Relaxed structures from a DFT study of these cases:
- Mo(CO)6 adsorbed on hydroxylated monoclinic HfO2(-111), with 2.3 terminal OH and 2.3 bridging OH per nm²
- the reaction Mo(CO)6 → MoC6O6* (in which the surface's O-H bond parts) on hydroxylated monoclinic HfO2(-111), with 2.3 terminal OH and 2.3 bridging OH per nm²
- the reaction Mo(CO)6 → Mo(CO)5* + CO on hydroxylated monoclinic HfO2(-111), with 2.3 terminal OH and 2.3 bridging OH per nm²

They can include metastable forms and reference structures, such as a clean host or a free molecule. Learned potentials proposed many of the starting structures, and made any amorphous part.

A slab (C6H12Hf36MoO84), relaxed in r2SCAN+rVV10 with the first 45 atoms held:
139
Lattice="11.8704 0 0 -4.9449 11.0328 0 0 0 32.5" pbc="T T F"
H 5.751 0.775 6.004
H 0.148 4.439 6
H 6.411 8.122 6.001
O 6.536 0.742 6.556
O 0.933 4.409 6.553
O 7.196 8.091 6.554
H 7.313 2.317 6.789
H 1.708 5.995 6.787
H -3.897 9.674 6.787
O 7.827 3.063 7.194
O 2.221 6.74 7.193
O -3.384 10.418 7.194
O 10.59 0.437 7.717
O 4.985 4.115 7.717
O -0.62 7.793 7.717
O 4.18 0.523 7.891
O -1.425 4.201 7.891
O 4.84 7.878 7.891
O 1.743 1.992 8.309
Hf 9.5 2.307 8.263
O 8.008 5.67 8.308
Hf 3.895 5.984 8.263
O 2.403 9.348 8.307
Hf -1.71 9.662 8.263
Hf 6.26 0.164 8.485
O 8.253 0.694 8.528
Hf 3.756 2.563 8.468
Hf 0.655 3.841 8.484
O 2.648 4.372 8.528
Hf -1.849 6.241 8.467
Hf 6.92 7.519 8.484
O -2.957 8.05 8.527
Hf 4.416 9.918 8.467
Hf 0.508 0.409 8.787
Hf 6.774 4.087 8.787
Hf 1.168 7.764 8.787
O 5.817 2.116 9.188
O 0.213 5.793 9.187
O 6.478 9.47 9.187
O -0.556 2.245 9.378
O 5.71 5.923 9.378
O 0.104 9.6 9.378
O 8.502 3.201 9.728
O 2.897 6.879 9.728
O -2.708 10.556 9.728
O 3.697 2.765 10.432
O -1.905 6.448 10.439
O 4.361 10.12 10.433
O 6.613 0.146 10.783
O 1.006 3.831 10.789
O 7.278 7.503 10.794
O 0.204 0.296 10.938
O 6.47 3.982 10.94
O 0.865 7.653 10.94
Hf 5.492 1.976 11.292
Hf -0.12 5.661 11.304
Hf 6.156 9.33 11.295
Hf -0.268 2.278 11.544
Hf 0.391 9.631 11.544
O 4.223 0.412 11.613
O -1.382 4.092 11.617
Hf 5.997 5.959 11.563
O 4.885 7.769 11.608
O 9.626 1.683 11.675
O 4.02 5.359 11.682
O -1.584 9.034 11.683
Hf 8.509 3.498 11.751
Hf 2.913 7.174 11.751
Hf -2.7 10.847 11.752
Hf 8.363 0.122 11.976
Hf 2.755 3.792 11.978
Hf -2.844 7.47 12.003
O 1.767 1.791 12.349
O 2.433 9.149 12.35
O 8.03 5.474 12.363
O 7.234 1.954 12.493
O 1.634 5.631 12.512
O -3.975 9.303 12.515
O 4.548 3.002 12.837
O 5.214 10.359 12.843
O -1.055 6.673 12.871
O -0.278 2.54 13.575
O 5.98 6.235 13.598
O 0.385 9.897 13.572
O 8.802 3.515 13.913
O 3.22 7.21 13.931
O -2.41 10.886 13.92
O 2.414 3.647 14.071
O -3.176 7.337 14.103
O 3.085 11.028 14.066
Hf 1.47 1.681 14.508
Hf 7.728 5.357 14.512
Hf 2.135 9.043 14.495
O 5.598 1.385 14.732
Hf 7.589 1.928 14.795
Hf 4.495 3.204 14.797
O -0.003 5.074 14.781
Hf 1.993 5.602 14.769
O 6.25 8.749 14.781
Hf -3.623 9.283 14.811
Hf 5.153 10.579 14.803
Hf -1.114 6.887 14.856
O 0.243 0.097 15.006
Hf -1.264 3.467 15.035
O 6.505 3.767 14.998
O 0.922 7.451 14.981
Hf -0.602 10.824 15.028
Hf 5.001 7.151 15.095
O 9.662 1.573 15.412
O 4.06 5.212 15.369
O -1.546 8.941 15.399
O 3.262 1.665 15.574
O -2.353 5.317 15.566
O 3.911 9.064 15.555
O 0.416 2.709 16.101
O 6.706 6.375 16.108
O 1.074 10.061 16.107
H 0.938 3.458 16.489
H 7.22 7.12 16.515
H 1.589 10.824 16.486
O 7.298 1.329 16.72
O 1.763 5 16.728
O -3.881 8.686 16.745
H 2.623 4.838 17.127
H 8.08 1.292 17.276
H -3.073 8.637 17.262
O -0.571 6.949 17.361
O 4.103 7.161 17.54
C 0.271 7.148 18.116
C 3.208 7.296 18.25
O 1.536 10.638 19.208
C 1.583 9.504 19.305
Mo 1.67 7.459 19.57
C 1.744 5.42 19.839
O 1.789 4.291 19.981
C 0.143 7.591 20.951
C 3.036 7.724 21.091
O -0.699 7.662 21.717
O 3.787 7.864 21.937

A slab (C6H12Hf36MoO84), relaxed in r2SCAN+rVV10 with the first 45 atoms held:
139
Lattice="11.8704 0 0 -4.9449 11.0328 0 0 0 32.5" pbc="T T F"
H 5.751 0.775 6.004
H 0.148 4.439 6
H 6.411 8.122 6.001
O 6.536 0.742 6.556
O 0.933 4.409 6.553
O 7.196 8.091 6.554
H 7.313 2.317 6.789
H 1.708 5.995 6.787
H -3.897 9.674 6.787
O 7.827 3.063 7.194
O 2.221 6.74 7.193
O -3.384 10.418 7.194
O 10.59 0.437 7.717
O 4.985 4.115 7.717
O -0.62 7.793 7.717
O 4.18 0.523 7.891
O -1.425 4.201 7.891
O 4.84 7.878 7.891
O 1.743 1.992 8.309
Hf 9.5 2.307 8.263
O 8.008 5.67 8.308
Hf 3.895 5.984 8.263
O 2.403 9.348 8.307
Hf -1.71 9.662 8.263
Hf 6.26 0.164 8.485
O 8.253 0.694 8.528
Hf 3.756 2.563 8.468
Hf 0.655 3.841 8.484
O 2.648 4.372 8.528
Hf -1.849 6.241 8.467
Hf 6.92 7.519 8.484
O -2.957 8.05 8.527
Hf 4.416 9.918 8.467
Hf 0.508 0.409 8.787
Hf 6.774 4.087 8.787
Hf 1.168 7.764 8.787
O 5.817 2.116 9.188
O 0.213 5.793 9.187
O 6.478 9.47 9.187
O -0.556 2.245 9.378
O 5.71 5.923 9.378
O 0.104 9.6 9.378
O 8.502 3.201 9.728
O 2.897 6.879 9.728
O -2.708 10.556 9.728
O 3.696 2.764 10.432
O -1.905 6.448 10.439
O 4.361 10.12 10.433
O 6.613 0.146 10.783
O 1.006 3.83 10.789
O 7.278 7.503 10.794
O 0.204 0.296 10.938
O 6.471 3.982 10.939
O 0.866 7.653 10.94
Hf 5.492 1.975 11.292
Hf -0.12 5.661 11.304
Hf 6.156 9.33 11.295
Hf -0.268 2.277 11.544
Hf 0.392 9.631 11.544
O 4.223 0.412 11.613
O -1.381 4.092 11.617
Hf 5.997 5.959 11.563
O 4.885 7.769 11.608
O 9.627 1.683 11.675
O 4.02 5.359 11.682
O -1.584 9.034 11.682
Hf 8.509 3.499 11.751
Hf 2.913 7.174 11.751
Hf -2.7 10.847 11.752
Hf 8.363 0.122 11.977
Hf 2.755 3.792 11.978
Hf -2.844 7.47 12.002
O 1.767 1.79 12.348
O 8.031 5.474 12.363
O 2.433 9.148 12.35
O 7.235 1.954 12.493
O 1.634 5.631 12.512
O -3.975 9.303 12.515
O 4.548 3.002 12.836
O 5.214 10.359 12.844
O -1.055 6.673 12.871
O -0.278 2.54 13.575
O 5.98 6.234 13.598
O 0.385 9.896 13.572
O 8.802 3.516 13.913
O 3.221 7.209 13.931
O -2.41 10.885 13.92
O 2.414 3.646 14.07
O -3.176 7.337 14.102
O 3.085 11.028 14.066
Hf 1.47 1.681 14.508
Hf 7.728 5.357 14.512
Hf 2.134 9.043 14.496
O 5.598 1.385 14.73
Hf 7.59 1.928 14.795
Hf 4.495 3.203 14.796
O -0.003 5.074 14.781
Hf 1.994 5.601 14.768
O 6.25 8.749 14.781
Hf -3.622 9.283 14.812
Hf 5.153 10.579 14.804
Hf -1.113 6.887 14.856
O 0.243 0.096 15.006
Hf -1.263 3.467 15.035
O 6.506 3.767 14.997
O 0.922 7.45 14.981
Hf -0.602 10.825 15.028
Hf 5.002 7.152 15.097
O 9.662 1.573 15.412
O 4.06 5.21 15.367
O -1.546 8.941 15.399
O 3.263 1.664 15.574
O -2.352 5.318 15.566
O 3.911 9.064 15.556
O 0.416 2.709 16.101
O 6.708 6.375 16.107
O 1.073 10.061 16.107
H 0.938 3.458 16.489
H 7.221 7.12 16.515
H 1.588 10.826 16.485
O 7.295 1.331 16.719
O 1.764 4.999 16.727
O -3.881 8.686 16.745
H 2.624 4.835 17.126
H 8.073 1.293 17.28
H -3.074 8.639 17.264
O -0.563 6.957 17.365
O 4.123 7.156 17.527
C 0.285 7.157 18.112
C 3.228 7.282 18.24
O 1.647 10.633 19.21
C 1.656 9.498 19.305
Mo 1.695 7.451 19.561
C 1.735 5.41 19.825
O 1.762 4.28 19.967
C 0.171 7.61 20.946
C 3.064 7.678 21.085
O -0.667 7.698 21.714
O 3.815 7.791 21.934

A slab (C6H12Hf36MoO84), relaxed in r2SCAN+rVV10 with the first 45 atoms held:
139
Lattice="11.8704 0 0 -4.9449 11.0328 0 0 0 32.5" pbc="T T F"
H 5.751 0.775 6.004
H 0.148 4.439 6
H 6.411 8.122 6.001
O 6.536 0.742 6.556
O 0.933 4.409 6.553
O 7.196 8.091 6.554
H 7.313 2.317 6.789
H 1.708 5.995 6.787
H -3.897 9.674 6.787
O 7.827 3.063 7.194
O 2.221 6.74 7.193
O -3.384 10.418 7.194
O 10.59 0.437 7.717
O 4.985 4.115 7.717
O -0.62 7.793 7.717
O 4.18 0.523 7.891
O -1.425 4.201 7.891
O 4.84 7.878 7.891
O 1.743 1.992 8.309
Hf 9.5 2.307 8.263
O 8.008 5.67 8.308
Hf 3.895 5.984 8.263
O 2.403 9.348 8.307
Hf -1.71 9.662 8.263
Hf 6.26 0.164 8.485
O 8.253 0.694 8.528
Hf 3.756 2.563 8.468
Hf 0.655 3.841 8.484
O 2.648 4.372 8.528
Hf -1.849 6.241 8.467
Hf 6.92 7.519 8.484
O -2.957 8.05 8.527
Hf 4.416 9.918 8.467
Hf 0.508 0.409 8.787
Hf 6.774 4.087 8.787
Hf 1.168 7.764 8.787
O 5.817 2.116 9.188
O 0.213 5.793 9.187
O 6.478 9.47 9.187
O -0.556 2.245 9.378
O 5.71 5.923 9.378
O 0.104 9.6 9.378
O 8.502 3.201 9.728
O 2.897 6.879 9.728
O -2.708 10.556 9.728
O 3.699 2.776 10.438
O -1.899 6.441 10.43
O 4.359 10.117 10.433
O 6.609 0.147 10.79
O 1.016 3.828 10.794
O 7.274 7.517 10.794
O 0.206 0.298 10.944
O 6.468 3.98 10.945
O 0.861 7.652 10.936
Hf 5.486 1.992 11.307
Hf -0.101 5.647 11.292
Hf 6.146 9.332 11.287
Hf 0.387 9.632 11.545
O 4.221 0.414 11.602
Hf -0.267 2.286 11.571
O -1.378 4.088 11.597
Hf 5.992 5.964 11.579
O 4.878 7.77 11.604
O 9.633 1.666 11.682
Hf 8.522 3.481 11.741
O 4.027 5.364 11.704
O -1.6 9.04 11.669
Hf -2.696 10.869 11.74
Hf 2.905 7.173 11.757
Hf 8.354 0.111 11.978
Hf 2.767 3.794 12.006
Hf -2.84 7.467 11.963
O 8.055 5.464 12.32
O 2.414 9.146 12.349
O 1.763 1.802 12.354
O 7.243 1.951 12.496
O 1.636 5.631 12.514
O -3.986 9.315 12.536
O -1.047 6.679 12.835
O 4.541 2.987 12.866
O 5.205 10.317 12.854
O -0.287 2.569 13.603
O 6.038 6.29 13.602
O 0.344 9.869 13.58
O 8.84 3.518 13.917
O 3.196 7.227 13.945
O -2.397 10.877 13.884
O 2.419 3.652 14.101
O -3.175 7.355 14.056
O 3.058 11.009 14.052
Hf 7.775 5.327 14.431
Hf 1.46 1.697 14.505
Hf 2.114 9.046 14.505
O 5.598 1.379 14.749
Hf -3.6 9.307 14.69
Hf 7.595 1.914 14.78
O -0.002 5.07 14.783
Hf 1.995 5.602 14.817
Hf -1.097 6.898 14.792
Hf 5.147 10.581 14.806
Hf 4.489 3.207 14.865
O 6.532 3.76 14.927
O 6.303 8.759 14.941
O 0.253 0.093 14.963
O 0.897 7.456 15.013
Hf -0.605 10.839 15.048
Hf -1.267 3.481 15.127
Hf 4.963 7.189 15.118
O 9.671 1.52 15.343
O 4.081 5.241 15.32
O -1.635 8.934 15.446
O -2.329 5.39 15.501
O 3.902 9.065 15.547
O 3.244 1.622 15.554
O 0.445 2.698 16.114
O 6.833 6.28 16.063
O 1.058 10.068 16.1
H 0.965 3.427 16.538
H 1.583 10.811 16.503
O 7.335 1.311 16.708
O 1.762 5.019 16.742
O -3.833 9.078 16.931
H 8.135 1.253 17.238
H 7.193 8.721 17.235
O 4.953 3.203 17.295
H 2.544 5.017 17.301
C 6.286 6.239 17.267
O 5.243 6.979 17.309
O 9.505 3.478 17.39
H -3.128 8.691 17.468
C 8.586 4.037 17.854
C 5.746 3.737 17.957
Mo 7.103 4.924 18.847
O -2.752 7.369 19.046
C 8.406 6.463 19.097
C 5.678 5.76 20.121
C 7.64 3.712 20.403
O 4.916 6.184 20.853
O 7.917 3.024 21.275

A slab (C6H12Hf36MoO84), relaxed in r2SCAN+rVV10 with the first 45 atoms held:
139
Lattice="11.8704 0 0 -4.9449 11.0328 0 0 0 32.5" pbc="T T F"
H 5.751 0.775 6.004
H 0.148 4.439 6
H 6.411 8.122 6.001
O 6.536 0.742 6.556
O 0.933 4.409 6.553
O 7.196 8.091 6.554
H 7.313 2.317 6.789
H 1.708 5.995 6.787
H -3.897 9.674 6.787
O 7.827 3.063 7.194
O 2.221 6.74 7.193
O -3.384 10.418 7.194
O 10.59 0.437 7.717
O 4.985 4.115 7.717
O -0.62 7.793 7.717
O 4.18 0.523 7.891
O -1.425 4.201 7.891
O 4.84 7.878 7.891
O 1.743 1.992 8.309
Hf 9.5 2.307 8.263
O 8.008 5.67 8.308
Hf 3.895 5.984 8.263
O 2.403 9.348 8.307
Hf -1.71 9.662 8.263
Hf 6.26 0.164 8.485
O 8.253 0.694 8.528
Hf 3.756 2.563 8.468
Hf 0.655 3.841 8.484
O 2.648 4.372 8.528
Hf -1.849 6.241 8.467
Hf 6.92 7.519 8.484
O -2.957 8.05 8.527
Hf 4.416 9.918 8.467
Hf 0.508 0.409 8.787
Hf 6.774 4.087 8.787
Hf 1.168 7.764 8.787
O 5.817 2.116 9.188
O 0.213 5.793 9.187
O 6.478 9.47 9.187
O -0.556 2.245 9.378
O 5.71 5.923 9.378
O 0.104 9.6 9.378
O 8.502 3.201 9.728
O 2.897 6.879 9.728
O -2.708 10.556 9.728
O 3.698 2.766 10.434
O -1.907 6.448 10.436
O 4.361 10.121 10.435
O 6.613 0.148 10.786
O 1.006 3.826 10.787
O 7.278 7.504 10.792
O 0.206 0.298 10.94
O 6.471 3.977 10.939
O 0.864 7.657 10.94
Hf 5.49 1.976 11.294
Hf -0.119 5.659 11.302
Hf 6.155 9.331 11.296
Hf -0.268 2.277 11.544
Hf 5.999 5.956 11.544
O 4.222 0.414 11.611
O -1.383 4.089 11.615
O 4.886 7.769 11.615
Hf 0.39 9.635 11.559
O 9.625 1.679 11.674
O 4.021 5.36 11.673
Hf 2.906 7.173 11.748
O -1.584 9.035 11.687
Hf 8.51 3.492 11.752
Hf -2.696 10.849 11.753
Hf 8.361 0.118 11.983
Hf 2.754 3.8 11.98
Hf -2.843 7.468 11.998
O 1.77 1.793 12.355
O 8.036 5.468 12.358
O 2.429 9.152 12.351
O 7.23 1.946 12.507
O 1.63 5.633 12.499
O -3.97 9.306 12.513
O 4.552 3.005 12.844
O 5.214 10.359 12.847
O -1.059 6.671 12.862
O -0.281 2.539 13.574
O 5.984 6.212 13.575
O 0.381 9.915 13.591
O 8.799 3.505 13.913
O 3.208 7.198 13.914
O -2.397 10.885 13.934
O 2.42 3.675 14.071
O -3.181 7.33 14.098
O 3.093 11.017 14.081
Hf 1.47 1.688 14.504
Hf 7.732 5.348 14.507
Hf 2.133 9.037 14.495
O 5.596 1.393 14.778
Hf 7.59 1.92 14.806
Hf 4.493 3.223 14.802
O -0.007 5.068 14.768
Hf 1.985 5.61 14.798
Hf -1.117 6.879 14.844
O 6.264 8.748 14.753
Hf -3.611 9.283 14.803
Hf 5.16 10.564 14.809
O 0.247 0.097 15.003
Hf -1.265 3.464 15.035
O 6.511 3.767 15.013
Hf 5.009 7.147 15.034
O 0.908 7.454 14.975
Hf -0.607 10.836 15.079
O 9.665 1.567 15.418
O 4.062 5.248 15.409
O -1.543 8.919 15.399
O 3.254 1.705 15.542
O -2.361 5.306 15.557
O 3.928 9.015 15.563
O 0.419 2.716 16.103
O 6.684 6.387 16.101
O 1.126 10.048 16.093
H 0.935 3.463 16.499
H 7.201 7.135 16.498
H 1.641 10.812 16.472
O 7.325 1.301 16.743
O 1.736 5.048 16.747
O -3.889 8.699 16.743
H 8.144 1.248 17.244
H 2.569 4.963 17.219
O -0.691 6.796 17.331
H -3.079 8.643 17.256
O -1.114 10.924 17.612
C -0.421 7.485 18.208
C -0.719 10.191 18.409
O 2.944 9.244 18.608
C 1.879 9.087 18.975
Mo -0.038 8.8 19.699
C -1.935 8.522 20.444
O -2.991 8.372 20.847
C 0.687 7.275 20.908
C 0.32 10.24 21.145
O 1.087 6.423 21.548
O 5.459 0.018 21.921

A slab (C6H12Hf36MoO84), relaxed in r2SCAN+rVV10 with the first 45 atoms held:
139
Lattice="11.8704 0 0 -4.9449 11.0328 0 0 0 32.5" pbc="T T F"
H 5.751 0.775 6.004
H 0.148 4.439 6
H 6.411 8.122 6.001
O 6.536 0.742 6.556
O 0.933 4.409 6.553
O 7.196 8.091 6.554
H 7.313 2.317 6.789
H 1.708 5.995 6.787
H -3.897 9.674 6.787
O 7.827 3.063 7.194
O 2.221 6.74 7.193
O -3.384 10.418 7.194
O 10.59 0.437 7.717
O 4.985 4.115 7.717
O -0.62 7.793 7.717
O 4.18 0.523 7.891
O -1.425 4.201 7.891
O 4.84 7.878 7.891
O 1.743 1.992 8.309
Hf 9.5 2.307 8.263
O 8.008 5.67 8.308
Hf 3.895 5.984 8.263
O 2.403 9.348 8.307
Hf -1.71 9.662 8.263
Hf 6.26 0.164 8.485
O 8.253 0.694 8.528
Hf 3.756 2.563 8.468
Hf 0.655 3.841 8.484
O 2.648 4.372 8.528
Hf -1.849 6.241 8.467
Hf 6.92 7.519 8.484
O -2.957 8.05 8.527
Hf 4.416 9.918 8.467
Hf 0.508 0.409 8.787
Hf 6.774 4.087 8.787
Hf 1.168 7.764 8.787
O 5.817 2.116 9.188
O 0.213 5.793 9.187
O 6.478 9.47 9.187
O -0.556 2.245 9.378
O 5.71 5.923 9.378
O 0.104 9.6 9.378
O 8.502 3.201 9.728
O 2.897 6.879 9.728
O -2.708 10.556 9.728
O 3.699 2.776 10.438
O -1.899 6.441 10.43
O 4.359 10.117 10.433
O 6.609 0.147 10.79
O 1.016 3.828 10.794
O 7.274 7.516 10.794
O 0.206 0.298 10.944
O 6.468 3.98 10.945
O 0.861 7.651 10.936
Hf 5.486 1.992 11.307
Hf -0.101 5.647 11.291
Hf 6.146 9.332 11.287
Hf 0.387 9.632 11.545
O 4.221 0.414 11.602
Hf -0.267 2.286 11.572
O -1.378 4.088 11.597
Hf 5.992 5.964 11.579
O 4.878 7.769 11.604
O 9.633 1.666 11.683
Hf 8.522 3.481 11.74
O 4.027 5.364 11.704
O -1.6 9.04 11.669
Hf -2.696 10.869 11.739
Hf 2.905 7.173 11.756
Hf 8.354 0.111 11.978
Hf 2.767 3.794 12.006
Hf -2.84 7.468 11.963
O 8.055 5.463 12.32
O 2.414 9.146 12.349
O 1.763 1.802 12.354
O 7.243 1.951 12.496
O 1.636 5.631 12.514
O -3.986 9.315 12.536
O -1.047 6.678 12.836
O 4.541 2.987 12.866
O 5.205 10.316 12.854
O -0.287 2.569 13.603
O 6.038 6.29 13.603
O 0.344 9.869 13.58
O 8.84 3.519 13.918
O 3.197 7.227 13.945
O -2.397 10.877 13.884
O 2.419 3.652 14.101
O -3.175 7.356 14.056
O 3.058 11.008 14.052
Hf 7.775 5.327 14.431
Hf 1.46 1.697 14.505
Hf 2.114 9.046 14.505
O 5.598 1.379 14.749
Hf -3.6 9.308 14.689
Hf 7.596 1.914 14.779
O -0.002 5.07 14.784
Hf 1.995 5.603 14.817
Hf -1.097 6.899 14.792
Hf 5.147 10.581 14.806
Hf 4.489 3.207 14.864
O 6.532 3.76 14.926
O 6.304 8.758 14.943
O 0.252 0.093 14.961
O 0.897 7.456 15.012
Hf -0.605 10.839 15.048
Hf -1.267 3.482 15.128
Hf 4.963 7.188 15.119
O 9.671 1.52 15.343
O 4.081 5.241 15.321
O -1.635 8.934 15.446
O -2.329 5.39 15.501
O 3.902 9.065 15.548
O 3.245 1.623 15.554
O 0.445 2.698 16.114
O 6.835 6.281 16.065
O 1.058 10.068 16.1
H 0.965 3.427 16.538
H 1.583 10.812 16.503
O 7.335 1.311 16.708
O 1.762 5.021 16.742
O -3.832 9.088 16.931
H 8.136 1.25 17.236
H 7.193 8.73 17.232
O 4.955 3.206 17.297
H 2.545 5.019 17.3
C 6.288 6.238 17.268
O 5.244 6.975 17.311
O 9.515 3.477 17.388
H -3.127 8.693 17.464
C 8.591 4.031 17.848
C 5.747 3.738 17.961
Mo 7.114 4.921 18.845
O -2.715 7.344 18.991
C 8.432 6.448 19.066
C 5.719 5.768 20.145
C 7.664 3.711 20.398
O 4.984 6.198 20.9
O 7.95 3.025 21.268

A slab (C6H12Hf36MoO84), relaxed in r2SCAN+rVV10 with the first 45 atoms held:
139
Lattice="11.8704 0 0 -4.9449 11.0328 0 0 0 32.5" pbc="T T F"
H 5.751 0.775 6.004
H 0.148 4.439 6
H 6.411 8.122 6.001
O 6.536 0.742 6.556
O 0.933 4.409 6.553
O 7.196 8.091 6.554
H 7.313 2.317 6.789
H 1.708 5.995 6.787
H -3.897 9.674 6.787
O 7.827 3.063 7.194
O 2.221 6.74 7.193
O -3.384 10.418 7.194
O 10.59 0.437 7.717
O 4.985 4.115 7.717
O -0.62 7.793 7.717
O 4.18 0.523 7.891
O -1.425 4.201 7.891
O 4.84 7.878 7.891
O 1.743 1.992 8.309
Hf 9.5 2.307 8.263
O 8.008 5.67 8.308
Hf 3.895 5.984 8.263
O 2.403 9.348 8.307
Hf -1.71 9.662 8.263
Hf 6.26 0.164 8.485
O 8.253 0.694 8.528
Hf 3.756 2.563 8.468
Hf 0.655 3.841 8.484
O 2.648 4.372 8.528
Hf -1.849 6.241 8.467
Hf 6.92 7.519 8.484
O -2.957 8.05 8.527
Hf 4.416 9.918 8.467
Hf 0.508 0.409 8.787
Hf 6.774 4.087 8.787
Hf 1.168 7.764 8.787
O 5.817 2.116 9.188
O 0.213 5.793 9.187
O 6.478 9.47 9.187
O -0.556 2.245 9.378
O 5.71 5.923 9.378
O 0.104 9.6 9.378
O 8.502 3.201 9.728
O 2.897 6.879 9.728
O -2.708 10.556 9.728
O 3.698 2.771 10.437
O -1.904 6.444 10.434
O 4.358 10.121 10.433
O 6.611 0.148 10.787
O 1.012 3.826 10.792
O 7.273 7.503 10.786
O 0.206 0.299 10.938
O 6.469 3.98 10.941
O 0.867 7.653 10.94
Hf 5.486 1.982 11.302
Hf -0.11 5.653 11.296
Hf 6.151 9.331 11.293
Hf -0.266 2.278 11.544
Hf 0.392 9.632 11.544
O 4.222 0.412 11.615
O -1.379 4.092 11.615
Hf 5.995 5.958 11.559
O 4.883 7.769 11.611
O 9.626 1.682 11.673
Hf 8.511 3.496 11.748
O 4.021 5.358 11.687
O -1.586 9.035 11.674
Hf 2.909 7.172 11.753
Hf -2.7 10.847 11.752
Hf 8.36 0.122 11.98
Hf 2.762 3.791 11.999
Hf -2.849 7.474 11.983
O 1.77 1.79 12.358
O 8.035 5.474 12.351
O 2.43 9.148 12.355
O 7.235 1.955 12.499
O 1.635 5.629 12.514
O -3.98 9.301 12.507
O -1.051 6.681 12.847
O 5.212 10.36 12.843
O 4.546 2.994 12.862
O -0.281 2.535 13.575
O 5.986 6.238 13.591
O 0.379 9.895 13.574
O 8.813 3.521 13.914
O 3.208 7.208 13.934
O -2.412 10.861 13.913
O 2.424 3.653 14.099
O -3.172 7.34 14.081
O 3.081 11.03 14.071
Hf 1.467 1.671 14.507
Hf 7.739 5.359 14.495
Hf 2.13 9.043 14.505
O 5.598 1.39 14.769
Hf 7.59 1.933 14.798
Hf 4.488 3.201 14.845
O -0.001 5.071 14.753
Hf 1.993 5.606 14.803
Hf -1.105 6.887 14.809
O 6.256 8.748 14.778
Hf -3.62 9.275 14.806
Hf 5.154 10.578 14.802
O 0.246 0.089 15.013
Hf -1.256 3.469 15.034
O 6.514 3.776 14.975
O 0.907 7.452 15.003
Hf -0.605 10.819 15.035
Hf 4.998 7.158 15.079
O 9.667 1.57 15.408
O 4.063 5.242 15.399
O -1.545 8.922 15.419
O 3.915 9.06 15.543
O 3.244 1.628 15.558
O -2.337 5.337 15.563
O 0.418 2.71 16.101
O 6.732 6.37 16.092
O 1.08 10.071 16.103
H 0.936 3.457 16.498
H 7.247 7.136 16.47
H 1.596 10.818 16.499
O 7.341 1.371 16.748
O 1.716 5.02 16.742
O 7.985 8.656 16.743
H 8.175 1.285 17.219
H -3.066 8.602 17.243
O 4.915 3.122 17.327
H 2.526 4.964 17.255
O 4.492 7.245 17.614
C 5.204 3.812 18.198
C 4.898 6.516 18.408
O 8.574 5.616 18.6
C 7.511 5.439 18.962
Mo 5.598 5.125 19.689
C 3.711 4.828 20.448
C 6.335 3.596 20.884
O 2.663 4.666 20.867
C 5.943 6.556 21.146
O 6.736 2.74 21.518
O 6.123 7.36 21.932
